First-principles data

At the GGA-PBEsol level, the (110) face of face-centered cubic elemental silver (t_film = 8.6 Å) shows a mean nearest-neighbour distance of 2.805 Å, a z_max − z_min of the slab's atomic positions of 7.008 Å and a minimum distance between any two atoms of 2.804 Å.